First-principles data

Compound & Symmetry & Theory & Result \\
\hline
Rh2CoAl4 & No. 166 & optPBE-vdW & density of states within about 0.2 eV of the Fermi energy 0.584 states/eV per atom \\
K3ClBr2 & P-3m1 & TASK & calculated lowest direct band-gap energy E_dir 7.930 eV \\